First-principles data

With DFT-r2SCAN, we obtain for InRu2Th2 (space group P4/mbm, tetragonal) a ΔEf of -0.48 eV/atom.